Computed values

Calculations on a neutral Ti vacancy (V_Ti) (site 2 of 3) in trigonal MnTi3C2As2 [P3m1, #156] (32 atoms per supercell) with HSE06 yield a density of states within about 0.4 eV of the Fermi energy of 0.318 states/eV per atom, a spin polarisation of the electronic states near the Fermi level of -22.75 %, a total spin magnetic moment of the cell of 11.2 μB and a highest spin moment of any atom of 3.139 μB.
Calculations on Ga substituting for Zn (Ga_Zn) in rhombohedral Rh2ZnSn4 [R-3m, #166] (1 of 4 replaced) with HSEsol yield a density of states within about 0.4 eV of the Fermi energy of 0.321 states/eV per atom.
With BLYP, we obtain for Sr substituting for Ba (Sr_Ba) in rhombohedral barium disilicide (BaSi2) [R-3m, #166] (1 of 8 replaced) a density of states within about 0.4 eV of the Fermi energy of 0.302 states/eV per atom.
With r²SCAN, we obtain for Ge5Se5S [Cm] a density of states within about 0.4 eV of the Fermi energy of 0.359 states/eV per atom.
With vdW-DF3-opt2, we obtain for As substituting for Ge (As_Ge) in monoclinic Hf2Ti2GeSi7 [C2, #5] (1 of 4 replaced) a density of states within about 0.4 eV of the Fermi energy of 0.327 states/eV per atom.
With r2SCAN+SOC, we obtain for Al substituting for In (Al_In) in trigonal La3RhIn3Si2 [P31m, #157] (1 of 9 replaced) a density of states within about 0.4 eV of the Fermi energy of 0.397 states/eV per atom.
With HSE06, we obtain for N substituting for B (N_B) in tetragonal Mg2TiIr5B2 [P4/mbm, #127] (1 of 8 replaced) a density of states within about 0.4 eV of the Fermi energy of 0.120 states/eV per atom.
With PBEsol, we obtain for Al substituting for Si in BaScSi [P4/nmm] (1 in 8) a density of states within about 0.4 eV of the Fermi energy of 0.799 states/eV per atom.
Calculations on a neutral Ge vacancy (V_Ge) (next to 7 Ge, 2 Si, 2 Ti and 3 W) in monoclinic WTiSiGe3 [C2, #5] (36 atoms per supercell) with HISS yield a density of states within about 0.4 eV of the Fermi energy of 0.265 states/eV per atom.
With optB86b-vdW, we obtain for trigonal Sn2Pt2S3Se5 [P3m1, #156] a density of states within about 0.4 eV of the Fermi energy of 0.174 states/eV per atom.
With PBEsol, we obtain for a neutral Se vacancy (site 3 of 4) in a sheet of WV3Se8 (36-atom cell) a density of states within about 0.4 eV of the Fermi energy of 0.513 states/eV per atom, a spin polarisation of the electronic states near the Fermi level of 0.16 %, a total spin magnetic moment of the cell of 8.011 μB and a highest spin moment of any atom of 0.833 μB.
Calculations on hexagonal Mg2Al3B10 [P6/mmm, #191] with r2SCAN+D4 yield a density of states within about 0.4 eV of the Fermi energy of 0.086 states/eV per atom.